DFT results

Q: What does PBEsol give for As2SnTeSe4 [P1] (on the lattice of Sb2SnTeSe4) (remark: doubtful)?
A: The CBM effective mass is 0.73 m0.